| Formula | Space group | System | Theory | Result |
|---|---|---|---|---|
| Li2CdGeF8 | Cmmm | - | DFT-r2SCAN | m_e* 0.64 m0 |
| MnIn3O6 | #148 | - | r2SCAN+U shifted to the HSE06 gap | calculated optical absorption onset relative to E_g 0.23 eV; E_onset (direct absorption, α = 10/μm) 1.57 eV; α at 589 nm (direct transitions only) 0.20 per μm; ideal solar cell efficiency for a 0.5 μm thick absorber with direct absorption only 17.3 % |
| MnPt15Zn4 | #123 | - | DFT-r2SCAN | local magnetic moment on Mn 4.02 μB |
| Ba2Pd3In4Sn | #115 | - | DFT-r2SCAN | electric field gradient (EFG) V_zz at barium nuclei 2.96 ×10²¹ V/m²; asymmetry parameter η of the Ba EFG tensor 0.77; magnitude of C_Q(Ba) 16.9 MHz; highest ν_NQR(Ba) 9.24 MHz; electric field gradient (EFG) V_zz at tin nuclei -13.7 ×10²¹ V/m²; asymmetry parameter η of the Sn EFG tensor 0.00 |
| LaNiRhGaP | #129 | - | DFT-r2SCAN | intensity reflection coefficient at 450 nm 45 %; intensity reflection coefficient at 550 nm 49 %; intensity reflection coefficient at 633 nm 52 %; intensity reflection coefficient at 650 nm 53 % |
| Ag2CrF7 | #15 | - | r2SCAN+U | bulk-to-shear modulus ratio 2.46; P-wave velocity V_P 4.22 km s⁻¹; transverse elastic wave velocity v_t 2.17 km s⁻¹; average acoustic velocity 2.43 km s⁻¹; Debye temperature 313 K; κ_min 0.89 W m⁻¹ K⁻¹ |
| LaMnInSe3 | #63 | - | r2SCAN+rVV10 | calculated electronic band gap 1.53 eV |
| RbCeSeS | #160 | - | r2SCAN+rVV10 | Bader partial charge averaged over Rb sites 0.79 e; Bader partial charge averaged over Ce sites 1.85 e; Bader partial charge averaged over Se sites -1.29 e; Bader partial charge averaged over S sites -1.35 e |
| CaNi2Al3 | #191 | - | DFT-r2SCAN | Ni 3d electron count per atom (filled states) 9.0; centre of gravity of the occupied Ni 3d states with respect to the Fermi energy -1.95 eV; Al 3p electron count per atom (filled states) 2.6; centre of gravity of the occupied Al 3p states with respect to the Fermi energy -3.27 eV |
| Ba2AuIn | #11 | - | DFT-r2SCAN | V/N 37.6 Å3/atom |
| CsIn7S9 | Pmmn | - | r2SCAN+SOC | magnitude of the valence-band spin splitting 0.00 meV; coefficient α of the SOC-induced valence-band spin splitting 0.00 eV Å; SOC-induced conduction-band spin splitting 0.00 meV; SOC-induced spin-splitting parameter α (conduction band) 0.00 eV Å |
| CaBi4 | C2/c | - | r2SCAN+rVV10 | Bi 6s electron count per atom (filled states) 1.9; centre of gravity of the occupied Bi 6s states with respect to the Fermi energy -10.90 eV; Bi 6p electron count per atom (filled states) 3.4; centre of gravity of the occupied Bi 6p states with respect to the Fermi energy -2.66 eV |
| Ti4Rh3Ir | P4/mmm | 193Ir Mössbauer spectrum | DFT-r2SCAN | chemical isomer shift of Ir relative to iridium metal 1.36 mm/s |
| Cd2SnCl8 | #121 | - | r2SCAN+rVV10 | V/N 29.2 Å3/atom |
| Y2PtSi3 | #44 | - | DFT-r2SCAN | N(E_F) including spin-orbit coupling 0.41 per eV per atom; cohesive energy E_c including the spin-orbit interaction 5.56 eV per atom |
| RhVSe4 | #8 | - | r2SCAN+rVV10 | incompressibility 45 GPa |
| Hf2Pd3Zn2 | C2/m | - | DFT-r2SCAN | Hf 5d electron count per atom (filled states) 3.0; centre of gravity of the occupied Hf 5d states with respect to the Fermi energy -2.96 eV; Pd 4d electron count per atom (filled states) 9.2; centre of gravity of the occupied Pd 4d states with respect to the Fermi energy -4.01 eV; Zn 3d electron count per atom (filled states) 10; centre of gravity of the occupied Zn 3d states with respect to the Fermi energy -7.67 eV |
| C12H19Ga | #2 | - | DFT-HSE06 | calculated smallest valence-to-conduction band separation at the same k-point 4.67 eV; calculated band gap with SOC 4.66 eV |
| NH4In(HPO3)2 | #186 | - | r2SCAN+rVV10 | m_e* 0.71 m0 |
| Fe2CoAl2B2 | Cmmm | - | DFT-r2SCAN | incompressibility 196 GPa |
| Cu4Ag3 | #12 | - | DFT-r2SCAN | Cu 3d electron count per atom (filled states) 9.8; centre of gravity of the occupied Cu 3d states with respect to the Fermi energy -2.78 eV; Ag 4d electron count per atom (filled states) 9.9; centre of gravity of the occupied Ag 4d states with respect to the Fermi energy -4.98 eV |
| Ni5Pt4Cu | #12 | - | DFT-r2SCAN | product of resistivity and electron mean free path along the least favourable axis 11.4 ×10⁻¹⁶ Ω m²; current spin polarisation P 48 % |
| CaNi5Ga2 | #71 | - | DFT-r2SCAN | Bader partial charge averaged over Ca sites 1.38 e; Bader partial charge averaged over Ni sites -0.30 e; Bader partial charge averaged over Ga sites 0.06 e |
| C20H34N2NiO4P2S4 | #2 | - | r2SCAN+rVV10 | mean N Bader volume 11.5 Å3; mean H Bader volume 6.6 Å3; mean Ni Bader volume 10.1 Å3; mean C Bader volume 10.0 Å3; mean P Bader volume 5.9 Å3; mean O Bader volume 14.8 Å3 |
| Rb2(AsF6)F2 | #12 | - | DFT-HSE06 | largest magnitude of the magnetisation integrated over one F-centred atomic sphere 0.48 μB |
| C10H9N3O4 | #2 | - | r2SCAN+rVV10 | effective electron mass at 4° to the a direction 2.4 m0; effective electron mass along a direction 7° from [010] 19 m0 |
| Ag3Ga5 | Pmm2 | - | DFT-r2SCAN | V/N 17.3 Å3/atom |
| Mn2NiPtN | #123 | - | DFT-r2SCAN | net magnetization 0.00 μB/atom |
| Ca2Rh2O7 | Fd-3m | - | DFT-r2SCAN | d ln M/d ln V 0.03; inverse volume compressibility 162 GPa |
| TaNbVO6 | P-31c | - | r2SCAN+U | electric field gradient (EFG) V_zz at tantalum nuclei 2.76 ×10²¹ V/m²; asymmetry parameter η of the Ta EFG tensor 0.10; magnitude of C_Q(Ta) 212 MHz; highest ν_NQR(Ta) 45.3 MHz; electric field gradient (EFG) V_zz at niobium nuclei -1.63 ×10²¹ V/m²; asymmetry parameter η of the Nb EFG tensor 0.09 |
| Sr4BiTe2Br | #139 | - | r2SCAN+rVV10 | Bader partial charge averaged over Sr sites 1.46 e; Bader partial charge averaged over Bi sites -1.94 e; Bader partial charge averaged over Te sites -1.51 e; Bader partial charge averaged over Br sites -0.90 e |
| Gd(BF4)3 | #176 | - | DFT-HSE06 | calculated smallest valence-to-conduction band separation at the same k-point 8.96 eV |